Formula  Space group  System  Theory  Remark  Result
Li2BaSrSb2  P-3m1  (11-20) surface, 12.1 Å film  DFT (r2SCAN)  -  conduction band minimum below the vacuum level 2.33 eV
Rh3Cu  I4/mmm  -  DFT (PBEsol)  -  near-Fermi-level density of states (DOS, window half-width ≈ 0.2 eV) 1.540 states/eV per atom; Voigt–Reuss–Hill shear modulus 110.5 GPa; Young's modulus (Voigt–Reuss–Hill average) 290.1 GPa; elastic stiffness constant C11 358.4 GPa; elastic stiffness constant C12 210.2 GPa; elastic stiffness constant C13 206.5 GPa
W2Ni5Pt  Fmmm  near configuration  hybrid DFT (HSE06)  -  near-Fermi-level density of states (DOS, window half-width ≈ 0.4 eV) 0.300 states/eV per atom
ZrTaC2  P3m1  -  DFT (r2SCAN)  -  length of lattice vector a 3.234 angstrom; c lattice constant 15.90 angstrom
Ca3YZr2N6  C2/m  (010) surface plane, thickness t = 10.0 Å  DFT (LDA)  -  theoretical band gap 0.00 eV
Sn3Ge2Si  I-4m2  (100) surface plane, 8.6 Å thick hydrogen-passivated film  SCAN+rVV10  -  conduction band minimum below the vacuum level 3.71 eV
Ba6Au2Al  Fmmm  -  hybrid DFT (HSE06)  -  near-Fermi-level density of states (DOS, window half-width ≈ 0.2 eV) 0.837 states/eV per atom
In2NP  P3m1  point defect S(N) (site 1 of 3), on 1 of 9 sublattice sites  r2SCAN+D3(BJ)-ATM  doubtful  energy of substitution -2.05 eV